Computed values

crystal; space group; case; method; remark; result
Sc3LiIn3Si2; P-62m; -; DFT-r2SCAN; -; formation enthalpy -0.49 eV/atom
B3GaN4; P3m1; -; MGGAC; doubtful; average electron effective mass 1.37 m₀
Sn2Ta3SbO12; P1; -; DFT-r2SCAN; -; atomic volume 12.9 Å³ per atom
beta-WP2; -; biaxially strained by -1% in the (001) plane; PET-OMAD-S (machine-learned potential); -; "total energy per atom referenced to zero strain 3.457 meV/atom; mean in-plane normal stress in the tension-positive convention -3.806 GPa"
sodium copper fluoride NaCuF2; P63/mmc; -; DFT-r2SCAN; -; atomic volume 11.4 Å³ per atom
CrSbF6; R-3; -; PBEsol+U; -; magnetic moment 0.38 μ_B/atom
LaRh2Si2P; I4/mmm; -; DFT-HSE06; -; computed Eg 0.00 eV
Hf-Ag-Sn compound HfAgSn2; P4/mmm; -; PET-OMAD-S (machine-learned potential); -; atomic volume 20.6 Å³ per atom
K2LiScI3Br3; Cm; -; DFT (LDA); doubtful: it includes the strain energy of another functional's geometry; enthalpy of mixing ΔH_mix from the I4/m end members K2LiScBr6 and K2LiScI6 -0.084 meV/atom
YAgOS; R-3m; -; DFT-r2SCAN; without LO-TO splitting; maximum zone-center phonon frequency (no LO-TO splitting) 488 cm⁻¹
SrBaNBr; R-3m; -; DFT-HSE06; -; computed Eg 2.44 eV
copper yttrium chloride CuYCl4; I-4; -; DFT-PBEsol; doubtful: it relaxed to a cell whose proportions differ from the given one's by over 8%; atomic volume 27.7 Å³ per atom